Computed values

Within RPBE on rescaled r2SCAN geometries, a free-standing 0.43 nm thick (111) film of IrAl in Pm-3m (5 atomic layers, both faces Al-terminated, 300 K, current along [10-1]) (remark: not checked against measurements) is found to have a width-normalized ballistic conductance at ΔEF = -0.2 eV of 5.00 G₀/nm, a width-normalized ballistic conductance at ΔEF = -0.1 eV of 4.78 G₀/nm, a width-normalized ballistic conductance at ΔEF = +0.1 eV of 3.01 G₀/nm and a width-normalized ballistic conductance at ΔEF = +0.2 eV of 2.91 G₀/nm.

Mo_Hf in monoclinic hafnium oxide in P21/c (charge -1, spin 3/2, about C1 symmetry, nucleus: Hf with 7 O at 2.03 to 2.24 Å, 3.35 Å from the atom with the most spin) was studied in r2SCAN on HSE06 geometries (remark: hardly checked against measurements for such a metal; the isotropic part lacks core polarization), where its isotropic hyperfine coupling constant of ¹⁷⁷Hf equals 4.58 MHz and its axial part (A∥ − A_iso)/2 of the ¹⁷⁷Hf hyperfine tensor equals -0.19 MHz.

A Ga atom (neighbours O at 1.88, 1.90, 1.98, 1.98 and 2.01 Å; nearest metal Ga at 2.88 Å; 4.74 Å from the defect) at an O vacancy holding one H (charge 0; as H on metal; the missing O was bonded to 3 Ga; nearest metals Ga at 1.9 Å, Ga at 1.9 Å, Ga at 2.0 Å, Ga at 3.1 Å and Ga at 3.6 Å) in amorphous In-Ga oxide (In:Ga = 1:5) was studied in r2SCAN (remark: not checked against measurements; a learned potential made the glass; this method's Ga and In couplings were 30 to 70% too small in two measured radicals; the isotropic part lacks core polarization; this form is never the stable one in HSE06), where its A_iso(⁶⁹Ga) equals 50.8 MHz, its smallest-magnitude principal component of the ⁶⁹Ga HFC tensor equals 49.7 MHz, its intermediate-magnitude ⁶⁹Ga A-tensor principal component equals 49.8 MHz and its ⁶⁹Ga hyperfine tensor eigenvalue of greatest magnitude equals 53.0 MHz.

The band of the bend of CH bonded to two C and Hf (the 5th highest in wavenumber of 5 such; 3 modes per cell) at the reacting site before the step O-Hf(C5H5)(NMe2)2* → O-HfH(C5H5)(NMe2)* + MeN=CH2 (earlier: HfCp(NMe2)3 binds at O-H and loses NMe2 as HNMe2) on (101)-oriented alpha-cristobalite SiO2 with 4.9 Q3 Si-OH surface sites per nm² (slab model with a cell area of 1.6 nm²) was studied in rev-vdW-DF2 (remark: such values missed their lab check in r2SCAN+rVV10), where its intensity-weighted mean harmonic frequency equals 792 cm^-1.

Within CCSD(T)//ωB97X-D3(BJ), the process TaHCl2(g) + e⁻ → TaCl2(g) + H⁺(g) + 2e⁻ (remark: not checked against measurements; a ground state's spin is unsure) is found to have a thermodynamic threshold (T = 0 K) of 16.65 eV.

An O atom (bonded to 1 In and 2 Zn; 3.23 Å from the defect) at an O vacancy (charge +2; the missing O was bonded to 2 In and 1 Zn; nearest metals In at 1.9 Å, Zn at 2.0 Å, In at 2.2 Å, In at 3.0 Å and In at 3.2 Å) in amorphous In-Zn oxide (In:Zn = 5:1) was studied in r2SCAN (remark: such values missed their lab check; a learned potential made the glass; the structure isn't a minimum in HSE06), where its ¹⁷O quadrupolar coupling constant C_Q equals 4.83 MHz and its electric-field-gradient (EFG) asymmetry η equals 0.43.

Within r2SCAN-D4//ωB97X-D3(BJ), gaseous WCl5(PMe3)⁻ (triplet, anion of: pentachloro(trimethylphosphine)tungsten) (remark: the singlet is spin-contaminated, so the true gap is probably about twice this) is found to have a ΔE_elec(singlet − triplet) of 0.29 eV.

Os on Zr's site in monoclinic ZrO2 in P21/c (net spin 3 μB at charge +1 and 2 μB at charge 0) was studied in DD-r2SCAN (remark: such values missed their lab check), where its structural relaxation energy of the q = +1 state from the atomic positions of the q = 0 state equals 0.87 eV, its dimensionless Huang–Rhys coupling constant S for the defect relaxing in charge state +1 from its charge 0 geometry equals 15, its effective mode energy in charge state +1, one-dimensional +1/0 configuration coordinate equals 51 meV, its structural relaxation energy of the q = 0 state from the atomic positions of the q = +1 state equals 0.87 eV, its dimensionless Huang–Rhys coupling constant S for the defect relaxing in charge state 0 from its charge +1 geometry equals 15 and its effective mode energy in charge state 0, one-dimensional +1/0 configuration coordinate equals 51 meV.